Calculated properties

With PBE+D3, we obtain for a neutral Sn vacancy in cassiterite (SnO$_{2}$) (24-atom cell, Sn-rich) (remark: doubtful: it includes the strain energy of another functional's geometry) a formation energy of 11.44 eV.
With MACE-MPA-0+D3(BJ) (machine-learned potential), we obtain for a neutral Al vacancy (site 1 of 2) in Ga$_{2}$AlN$_{3}$ (P3m1, #156) (36-atom cell, from the pure elements) a formation energy of 8.95 eV.
Calculations on a neutral Se vacancy in Zn$_{2}$SeS (P$\bar{4}$m2, #115) (32-atom cell, from the pure elements) with PET-MAD-S 1.6 (machine-learned potential) yield a formation energy of 3.92 eV.
Calculations on a neutral Al vacancy (site 5 of 5) in NbMoAl$_{10}$ (P312, #149) (36-atom cell, from the pure elements) with PET-MAD-S 1.6 (machine-learned potential) yield a formation energy of 1.77 eV.
Calculations on a neutral Sn vacancy in Mg$_{2}$SnS$_{3}$ (Immm, #71) (30-atom cell, from the pure elements) with SevenNet-l3i5 (machine-learned potential) yield a formation energy of -0.12 eV.
With DFT-PBE, we obtain for a neutral As-on-P antisite defect (next to 4 Al) in InAl$_{4}$P$_{3}$As$_{2}$ (R3m, #160) (40-atom cell, from the pure elements) (remark: doubtful) a formation energy of 0.23 eV.
With SevenNet-l3i5 (machine-learned potential), we obtain for a neutral Al-on-P antisite defect (next to 2 Al and 2 Ga) in GaAl$_{5}$AsP$_{5}$ (Pmm2, #25) (24-atom cell, from the pure elements) a formation energy of 2.65 eV.
Calculations on a neutral Mo-on-Nb antisite defect in Ti$_{2}$NbMoN$_{4}$ (P$\bar{3}$m1, #164) (32-atom cell, from the pure elements) with AM05 (remark: doubtful: it includes the strain energy of another functional's geometry) yield a formation energy of 0.87 eV.
Calculations on a neutral Al vacancy (2-fold site) in EuCoPdAl$_{9}$ (P$\bar{6}$m2, #187) (24-atom cell, from the pure elements) with PET-OMat-S (machine-learned potential) yield a formation energy of 1.26 eV.
Calculations on a neutral interstitial B atom in simple cubic Ge (Pm$\bar{3}$m, #221) (32-atom cell, from the pure elements) with DFT-PBE yield a formation energy of 1.87 eV.
With DFT-PBEsol, we obtain for a neutral Te-on-In antisite defect (next to 1 In, 2 Se and 1 Te) in In$_{2}$Ga$_{2}$S$_{2}$TeSe (P31m, #157) (24-atom cell, from the pure elements) (remark: doubtful: it includes the strain energy of another functional's geometry) a formation energy of 2.14 eV.
Calculations on a neutral S-on-Ga antisite defect in a sheet of GaS (36-atom cell, Ga-rich) with DFT-PBE yield a formation energy of 4.40 eV.
Calculations on a neutral Mg-on-Pd antisite defect (12-fold site) in MgPd$_{5}$P (P4/mmm, #123) (28-atom cell, from the pure elements) with DFT-r2SCAN yield a formation energy of -0.24 eV.
With DFT-r2SCAN, we obtain for a neutral C interstitial in VTaNbC3 (P3m1) (24-atom cell, from the pure elements) a formation energy of 3.63 eV.
Calculations on a neutral Fe vacancy in KFeSe$_{2}$ (C2, #5) (32-atom cell, from the pure elements) with DFT-PBEsol yield a formation energy of 2.15 eV.
With MACE-MPA-0 (machine-learned potential), we obtain for a neutral native N interstitial in HfZrCN (R3m, #160) (28-atom cell, from the pure elements) a formation energy of 2.13 eV.